Computed values

At the rev-vdW-DF2//r2SCAN+rVV10 level, the removal of one surface atom as AuCl(g) on gold (100) surface, bare before adsorption, with 3.0 × 10¹⁴ Cl atoms/cm² adsorbed (periodic surface cell, 1.34 nm² in area) (remark: not checked against measurements; an upper bound) shows a minimum removal energy over the sites sampled, any ligands coming from the surface of 3.32 eV.
According to r2SCAN ΔSCF on r2SCAN+rVV10 geometries, a Ta atom (in C8H24N4Ta; bonded to 4 N, and to 2 O of the surface) of the adsorbed product of the step O-H* + Ta(NMe2)5 → O-Ta(NMe2)4* + HNMe2 on hydroxylated monoclinic ZrO2(001), with 7.5 bridging OH per nm² (coverage 0.93 per nm²) (remark: its lab check passed, but had no case like this; its calibration, in a metal, may not carry over; the product may have lower forms; less sure for a transition metal in a compound) has a BE(Ta 4f7/2) relative to E_vac of the surface prior to adsorption (single-line experimental calibration) of 30.10 eV.
According to rev-vdW-DF2, the Cl adatom adsorbed above the outer S atomic plane of free-standing monolayer Janus 2H-MoSSe (remark: not checked against measurements) has a neutral-state formation energy with gaseous Cl2 as the reference phase of 0.39 eV.
At the HSE06 ΔSCF level, an O atom (bonded to 3 Zr at 2.06 to 2.35 Å; 2.5 Å from the defect's centre; 3.8 Å into the amorphous Hf0.5Zr0.5O2 from the SiO2/Hf0.5Zr0.5O2 interface nearest the channel's lower face) at an O vacancy (charge +2; 2.8 Å into the amorphous Hf0.5Zr0.5O2 from the SiO2/Hf0.5Zr0.5O2 interface nearest the channel's lower face) in a stack of Hf0.5Zr0.5O2/SiO2 gate stack on Si(001) (remark: atoms' shifts narrowly missed their lab check; one small model of the interface; atoms move off their sites; the defect has rebonded away from its first site; a final state kept from drawing electrons into an empty level; includes this model's interface dipole) shows an O 1s core-level shift relative to the mean binding energy inside the defect-free amorphous SiO2 on the channel's upper face of -1.34 eV.